Sc6Te3S2 (space group C2); DFT-r2SCAN; elastic-constant Debye temperature T_D 297.8 K
barium silver aluminum selenide (BaAg2AlSe4) (space group I222); DFT-PBEsol; elastic-constant Debye temperature T_D 201.8 K
FeMo5Co intermetallic (space group Amm2); EAM (force field); elastic-constant Debye temperature T_D 431.8 K
ScZrZn3 (space group Cmcm); DFT-PBEsol; elastic-constant Debye temperature T_D 356.0 K
Zr2Pt3Si4 (space group Cmce); DFT-PBEsol; elastic-constant Debye temperature T_D 373.7 K
BaSrZnSeO6 (space group F-43m); BEEF-vdW; elastic-constant Debye temperature T_D 433.5 K
Sn5CGe4 (space group I-4); PET-MAD-S 1.6 (machine-learned potential); elastic-constant Debye temperature T_D 263.9 K
thallium aluminum gallium selenide (Tl2AlGaSe4) (space group I-42m); DFT-PBEsol; elastic-constant Debye temperature T_D 179.2 K